Sr5Ge2Sb2 (Cmce) | r2SCAN+rVV10 | formation energy from the elements: -0.96 eV/atom
Sc6Co2Sn (Immm) | r2SCAN | formation energy from the elements: -0.34 eV/atom